Computed values

At the one-shot HSE06 on r2SCAN+rVV10 orbitals and geometries level, a freestanding (111)-oriented ZrO₂ thin film 5 cation layers thick, cut from the ferroelectric orthorhombic Pca2_1 phase (polar axis [001], 1 added O (peroxo) per side per 46 Å² cell) (remark: this method missed its lab check; it may have no barrier to the lower form; only metastable; the k-mesh can miss a band edge) shows an ionisation energy (from the bulk band edge, polarization's positive face) of 7.28 eV and an ionisation energy (from the bulk band edge, polarization's negative face) of 9.15 eV.

At the r2SCAN+rVV10 level, a suspended 6-cation-layer-thick membrane cut parallel to the (101) plane of polar orthorhombic HfO₂ (Pmn2_1) (indexed on a 3.4 × 5.1 × 3.8 Å cell, 1×2 cell, with 1 × (O²⁻ added on the positive face and O²⁻ taken off on the negative face) per 52 Å² cell) (remark: the same calculation in HSE06 missed its lab check; it may have no barrier to the lower form; only metastable; the k-mesh can miss a band edge) shows an ionisation energy (from the bulk band edge, polarization's positive face) of 8.80 eV and an ionisation energy (from the bulk band edge, polarization's negative face) of 8.24 eV.

At the one-shot HSE06 on r2SCAN+rVV10 orbitals and geometries level, a free-standing (001) film of 8 cation layers cut from non-polar orthorhombic (Pbcn) Hf0.5Zr0.5O2 (indexed on a 5.0 × 5.7 × 5.2 Å cell, Hf and Zr in alternate planes, bare) (remark: not checked against measurements; the k-mesh can miss a band edge) shows an ionisation energy (mean of both faces) of 7.60 eV, an electron affinity (mean of both faces) of 2.37 eV and a computed band gap (counting any surface states) of 5.24 eV.